Relaxed structures from a DFT study of the reaction SiH2Cl2* → SiH2Cl* + Cl* on Ru/Si-terminated CsCl-type RuSi(110) precovered with 12.3 O per nm²

They can include metastable forms and reference structures, such as a clean host or a free molecule. Learned potentials proposed many of the starting structures, and made any amorphous part.

A slab (O12Ru32Si32), relaxed in rev-vdW-DF2 with the first 32 atoms held:
76
Lattice="10.1525 0 0 -3.3842 9.5719 0 0 0 22.5" pbc="T T F"
Ru 0.846 1.196 6
Si 3.384 1.196 6
Ru 5.922 1.196 6
Si 8.46 1.196 6
Si 0 3.59 6
Ru 2.538 3.59 6
Si 5.076 3.59 6
Ru 7.614 3.59 6
Ru -0.846 5.982 6
Si 1.692 5.982 6
Ru 4.23 5.982 6
Si 6.768 5.982 6
Si -1.692 8.375 6
Ru 0.846 8.375 6
Si 3.384 8.375 6
Ru 5.922 8.375 6
Si 0 0 8.072
Ru 2.538 0 8.072
Si 5.076 0 8.072
Ru 7.614 0 8.072
Ru -0.846 2.393 8.072
Si 1.692 2.393 8.072
Ru 4.23 2.393 8.072
Si 6.768 2.393 8.072
Si -1.692 4.786 8.072
Ru 0.846 4.786 8.072
Si 3.384 4.786 8.072
Ru 5.922 4.786 8.072
Ru -2.538 7.179 8.072
Si 0 7.179 8.072
Ru 2.538 7.179 8.072
Si 5.076 7.179 8.072
Ru 0.823 1.209 10.023
Ru 2.533 3.586 10.045
Ru 7.606 3.599 10.044
Ru 4.229 5.978 10.046
Ru 5.934 8.364 10.034
Ru 5.915 1.248 10.073
Si 0.009 3.603 10.13
Ru -0.812 6.023 10.053
Si 1.727 5.965 10.096
Si 3.409 8.316 10.086
Ru 0.895 8.424 10.053
Si 3.327 1.226 10.165
Si 8.52 1.151 10.199
Si 5.023 3.599 10.153
Si 6.753 5.966 10.171
Si -1.748 8.37 10.15
Si 7.115 2.224 12.001
Ru -0.887 9.496 12.039
Ru 0.914 4.831 12.092
Ru 2.502 7.134 12.095
Ru 3.993 9.41 12.099
Ru 4.312 2.213 12.191
Ru -0.761 2.651 12.157
Ru 5.802 4.775 12.17
Ru 7.609 7.106 12.151
Si 1.497 9.391 12.285
Si -0.21 6.997 12.78
O 9.154 0.617 13.032
O 6.048 2.863 13.111
O 1.012 3.076 13.162
O 2.514 5.415 13.17
Si 2.259 2.055 13.303
O 7.433 5.356 13.346
O 4.047 7.757 13.279
Si -3.11 9.19 13.252
Si -1.33 4.495 13.433
O 0.705 8.262 13.495
Si 3.91 4.617 13.647
Si 5.294 6.729 13.666
O 1.484 0.648 13.977
O -0.265 5.716 13.957
O 3.367 3.088 14.193
O 6.46 7.862 14.194
O 4.578 5.683 14.788
